DFT results

rev-vdW-DF2 predicts that solid Ir(C5Me5)(allyl)(C2F5) (C2F5 has SMILES F[C-](F)C(F)(F)F) (molecular crystal, space group P-1, 4 formula units per primitive cell) has an average Ir–C bond length of 2.201 Å, a minimum intermolecular F–H distance of 2.37 Å, a closest intermolecular H···H contact of 2.14 Å and a minimum intermolecular C–H distance of 2.75 Å.

rev-vdW-DF2 gives solid Ir(C6H8)(C5H4Me) (C6H8 has SMILES C1=CCCC=C1) (molecular solid, P21/c, 4 f.u. per primitive cell) an average Ir–C bond length of 2.197 Å, a minimum intermolecular C–H distance of 2.74 Å, a closest intermolecular H···H contact of 2.27 Å, a closest intermolecular C···C contact of 3.54 Å and a minimum intermolecular Ir–C distance of 4.24 Å.

rev-vdW-DF2 gives solid Ir(C15H26P)(CO) (C15H26P has SMILES CCP(CC)CC[c-]1c(C)c(C)c(C)c1C) (molecular solid, P21/c, 4 f.u. per primitive cell) an average Ir–C bond length of 2.215 Å, an average Ir–P bond length of 2.233 Å, a minimum intermolecular C–H distance of 2.59 Å, a minimum intermolecular O–H distance of 2.37 Å, a closest intermolecular H···H contact of 2.16 Å and a minimum intermolecular Ir–C distance of 4.20 Å.

rev-vdW-DF2 gives solid Ir(C7H5O2)(CO)2 (C7H5O2 has SMILES O=c1cccccc1[O-]) (hypothetical P21/c molecular crystal with 4 formula units in the primitive cell, packing taken from the Rh analog) an average Ir–C bond length of 1.844 Å, an average Ir–O bond length of 2.046 Å, a minimum intermolecular O–H distance of 2.50 Å, a closest intermolecular C···C contact of 3.35 Å, a minimum intermolecular C–H distance of 2.83 Å and a closest intermolecular Ir···Ir contact of 3.47 Å.